Calculations on trigonal Mo₃S₃Se₂Te (P3m1, trigonal) (+0.8% uniaxial strain along [1-100]) with r²SCAN+D3(BJ) yield a calculated Eg of 0.0 eV. Calculations on monoclinic Sc₂GeS₄ (C2/m, monoclinic) with HSE06 yield a calculated Eg of 1.0 eV. Calculations on MgZn4SSe4 (R3m) (at 4.5 GPa) with LDA yield a calculated Eg of 1.7 eV. With rev-vdW-DF2, we obtain for trigonal Ti₃WSSe₇ (P3m1, trigonal) a calculated Eg of 0.0 eV. With WC, we obtain for tetragonal Ag₄ZrMg₃ (P4/mmm, tetragonal) a calculated Eg of 0.0 eV. With HSE06, we obtain for rhombohedral ordered Sc₀.₅Al₀.₅N (R3m, rhombohedral) a calculated Eg of 3.9 eV. Calculations on tetragonal ordered Hg₀.₅Zn₀.₅Te (I4̄2d, tetragonal) with HSE06 yield a calculated Eg of 1.0 eV. With TPSSh, we obtain for monoclinic ordered LaAlTe₀.₅Se₁.₅ (Pm, monoclinic) (on the lattice of La2Ga2TeSe3) a calculated Eg of 0.6 eV.